trigonal SrMgAg2Zn2 [P-3m1] by r2SCAN -> heat of formation -0.23 eV/atom